At the HSE06-D3(BJ)//r²SCAN+rVV10 level, the etch step (*Ge)(*Si)SiCl2 + Cl(g) → (*Si)SiCl3 + *Ge• (Cl• breaking the Si-Ge back bond, from the Si side; once the site has reacted with 1 Cl2; Ge in place of one of the site's Si neighbours) on Si(100)-(2×1) slab fully Cl-capped at the dimers, one Cl per dimer atom (surface unit cell of 1.18 nm²) (remark: not checked against measurements; includes the strain of a crowded layer; without the halogen atom's spin-orbit coupling) shows an adsorption energy before reaction (negative if bound) of -0.33 eV and a reaction energy (from the separated reactants to the product) of -2.58 eV.
According to r²SCAN+rVV10, a substrate-free film of 5 cation layers cut parallel to (100) from crystalline TiO2 of the α-PbO2 structure type (Pbcn) (clean slab, indexed to a 4.5 × 5.5 × 4.9 Å bulk cell) (remark: not checked against measurements) has a mean bond length in cation layer 1 (counted from the surface, mean of both faces) of 1.863 Å, a mean bond length in cation layer 2 (counted from the surface, mean of both faces) of 1.943 Å and a mean bond length in cation layer 3 (counted from the surface, mean of both faces) of 1.944 Å.